First-principles data

r2SCAN meta-GGA gives trigonal Ni$_2$In$_3$ [P$\bar{3}$m1] a density of states at the Fermi energy of 0.31 per eV per atom.